Simulation summary

PET-OMAD-S (machine-learned potential) run on Ag2PbSnTe4 (space group I-4, #82) finished: V/N = 35.7 Å³/atom
PBEsol run on AlAs3In2 (space group I-4m2, #119) finished: V/N = 26.3 Å³/atom
SevenNet-l3i5 (machine-learned potential) run on CoNi3Cu8 (space group Pm-3m), -1.2% biaxial strain in the (110) plane finished: ΔE vs. the undeformed cell = 0.557 meV atom⁻¹, mean in-plane stress σ∥ (positive = tensile) = -0.726 GPa
PBE run on PbPS3, sheet, +2% biaxial strain in its plane finished: EA = 4.27 eV
PET-OMat-S (machine-learned potential) run on ordered Sn0.1Si0.9 (space group Cm, #8) finished: ΔHf = 0.05 eV/atom
rSCAN run on MoNbS4, freestanding sheet finished: mean density of states in a window of roughly ±0.2 eV centred on EF = 0.422 states/eV per atom
PBEsol run on GaAl2P2As (space group Imm2) finished: V/N = 21.2 Å³/atom
SevenNet-l3i5 (machine-learned potential) run on O4SiZr (space group Cmmm, #65) finished: bulk modulus = 247 GPa; vs lab value: O4SiZr (phase not stated): bulk modulus 228 GPa